First-principles data

Compound, Symmetry, System, Theory, Remark, Substitution energy E_sub [eV]
ordered W₀.₅Mo₀.₅Si, "P4mm, #99", "Hf_Mo defect, 1/8 substitution", DFT-r2SCAN, -, 0.61
Cu3Au-type SnPt₃, -, "Pd_Sn defect, 1/8 substitution", vdW-DF3-opt2, -, 1.74
Ga₂CuSc, "P4/mmm, #123", "Hf_Sc defect, 1/8 substitution", PET-MAD-S 1.6 (machine-learned potential), -, 0.04
monoclinic WO₃, "P2₁/c, #14", "Si_W defect (site 2 of 2), 1/8 substitution", r2SCAN+rVV10, -, 3.56
SnSr₂O₄, "P4₂/ncm, #138", "Lu_Sr defect, 1/8 substitution", DFT-PBEsol, -, 0.13
Ti₂ZrTe₆, "P3̄1m, #162", "Ta_Ti defect, 1/6 substitution", MACE-MPA-0 (machine-learned potential), doubtful: it includes the strain energy of another functional's geometry, 1.06
K2CuVS4, Fddd, "Cl substituting for S, 1 in 16", DFT-HSE06, -, -0.63
Y2CoZn, Fm-3m, "Ni substituting for Co, 1 in 8", r2SCAN+rVV10, -, -0.77